Simulation summary

compound; space group; system; theory; remark; result
niggliite (PtSn); -; silicon replacing platinum, site fraction 1/16; HSE06; doubtful: it includes the strain energy of another functional's geometry; energy of substitution 2.53 eV
Ti2SiMoC4; P3m1; Sb substituting for Si (site 1 of 2), 1 in 6; LDA; doubtful: it includes the strain energy of another functional's geometry; energy of substitution 2.32 eV
chalcopyrite ZnGeAs2; I-42d; Ni substituting for Zn, 6.25% Ni; r2SCAN; -; "unit cell dimension a 5.667 Å; c-axis lattice parameter 11.16 Å; average bond length at the dopant site (4 nearest neighbors) 2.321 Å; relative change in mean atomic volume -0.553 %"
Ti₂OF₅; Imm2, no. 44; -; HSE06; doubtful: the cells may differ in a second way, such as a distortion that only some of them made, so their differences needn't come from the stated change; "electronic DOS in a window of about ±0.4 eV centered on the Fermi energy 0.165 states/eV per atom; largest local magnetic moment (spin contribution) 0.380 Bohr magnetons"
Mg₄MnSTe₄; I4̄, no. 82; -; HSE06; -; calculated energy band gap 2.91 eV
Ca₃As₂P; P6̄2m, no. 189; -; rev-vdW-DF2; -; calculated HOMO-LUMO energy gap ΔEHL 0.000 eV
Pd₅Bi₂; P1̄, no. 2; neutral palladium vacancy defect (site 2 of 4), bismuth-rich, 28 atoms/cell; PBEsol; -; ΔEf 0.08 eV
LaFeCoB2; I-4m2; neutral B vacancy, 25-atom cell, from the pure elements; PET-OMat-S (machine-learned potential); -; ΔEf 2.41 eV
WCo₈; I4/mmm, no. 139; -; HSE06; -; "electronic DOS in a window of about ±0.4 eV centered on the Fermi energy 0.395 states/eV per atom; DOS spin polarization near EF 12.41 %; largest local magnetic moment (spin contribution) 2.152 Bohr magnetons"
Ba₃In₂O₄S₂(1 0 1) slab; I4/mmm, no. 139; 4.2 Å thick; optPBE-vdW; doubtful: it includes the strain energy of another functional's geometry; surface energy γ 0.79 J/m^2
CaY₂Au₂CuIn₃; Amm2, no. 38; -; HSE06; doubtful: it includes the strain energy of another functional's geometry; ΔHf -0.71 eV atom⁻¹
Sc₆RuTe₂; P31m, no. 157; hafnium replacing scandium (11-fold site), site fraction 1/18; PET-OMAD-S (machine-learned potential); -; energy of substitution 0.72 eV
CaP₄; P2₁/c, no. 14; -; PET-OMAD-S+D3(BJ) (machine-learned potential); -; ΔHf -0.48 eV atom⁻¹
Ta₂W(112̄0) slab; P3̄m1, no. 164; 9.1 Å thick; PBEsol; -; surface energy γ 2.89 J/m^2
MnNiS₄; -; ultrathin sheet; r2SCAN; -; ionization potential 5.95 eV
IrPTe(0 0 1) slab; Pbca, no. 61; 18.3 Å thick; r2SCAN; -; E_vac − E_CBM 4.30 eV
RuIrO₄(1 1 0) slab; I4₁md, no. 109; 11.2 Å thick; HSE06; -; calculated energy band gap 0.00 eV
Cd2Zn4S5Te; P3; -; LMBJ; -; calculated energy band gap 2.99 eV
TaNb₂W₃(1 0 1) slab; P4/mmm, no. 123; 12.2 Å thick; PBEsol; -; electronic DOS in a window of about ±0.2 eV centered on the Fermi energy 0.873 states/eV per atom
In₄Al₄Se₇S; Pm, no. 6; -; HSE06; -; hole effective mass (harmonic mean over directions) 0.740 m₀
Y₄Ni₂Si₃Ge; Cm, no. 8; -; WC; -; "electronic DOS in a window of about ±0.4 eV centered on the Fermi energy 0.652 states/eV per atom; largest local magnetic moment (spin contribution) 0.002 Bohr magnetons"
AuAlS₂(1 0 1) slab; P4₂/m, no. 84; 16.7 Å thick; r2SCAN; -; E_vac − E_CBM 3.59 eV
MgAg₂GeO₄; I4̄, no. 82; -; HSE12s; -; "calculated minimum direct band gap 2.426 eV; hole effective mass (harmonic mean over directions) 2.483 m₀"
Te2AsPS; C2/m; -; rVV10; -; "density 5.071 g/cm^3; average nearest-neighbor distance 2.717 Å; unit cell dimension a 19.45 Å; unit cell dimension b 3.914 Å; c-axis lattice parameter 6.811 Å; conventional unit-cell parameter β 96.65 deg"
MoRhPt(1 1 0) slab; I4mm, no. 107; 3.9 Å thick; MACE-MPA-0 (machine-learned potential); -; surface energy γ 2.39 J/m^2
ytterbium(II) bromide (YbBr₂); Pbcn, no. 60; (1 1 0) face, 10.1 Å thick; r2SCAN; -; E_vac − E_CBM 2.47 eV
BaMgSnAs2; Cmc21; -; PBEsol; -; "electronic DOS in a window of about ±0.2 eV centered on the Fermi energy 0.096 states/eV per atom; Hill shear modulus 22.65 GPa; aggregate Young's modulus Y (VRH) 56.99 GPa; Poisson's ratio (Voigt–Reuss–Hill average) 0.258; polycrystalline longitudinal sound velocity 3.650 km s⁻¹; polycrystalline transverse sound velocity 2.085 km s⁻¹"
La₃CuO₆; Cmc2₁, no. 36; -; HSE06; -; "calculated max. energy gap near EF 2.970 eV; calculated HOMO-LUMO energy gap ΔEHL 2.175 eV; largest local magnetic moment (spin contribution) 0.948 Bohr magnetons"
HfZrZn4; F-43m; -; HSE06; -; electronic DOS in a window of about ±0.4 eV centered on the Fermi energy 0.834 states/eV per atom
Co₂PdCuO; P4/mmm, no. 123; -; r2SCAN; doubtful: the cell isn't fully relaxed; V/N 12.1 Å³ per atom
TiMo₂Al(1 1 0) slab; F4̄3m, no. 216; 6.6 Å thick; r²SCAN+rVV10; -; surface energy γ 2.54 J/m^2
strontium dialuminate (SrAl₄O₇); C2/c, no. 15; bromine replacing oxygen (site 1 of 4), site fraction 1/28; HSE06; -; energy of substitution 7.02 eV